Cs₂Ti₂TeSe₃ (P1) was studied in PBEsol, where its computed band gap equals 0.24 eV. A (001) surface slab of Sr₂NF (about 13 Å thick, with Br for the outermost F) was studied in SG4, where its computed band gap equals 1.17 eV. Within HSE06, LiSnS₂ (R3̄m) is found to have a computed band gap of 0.00 eV. The (110) surface plane of Pd₄Au₃ (Immm) (11.4 Å film) was studied in r2SCAN+D3(BJ)-ATM, where its computed band gap equals 0.00 eV.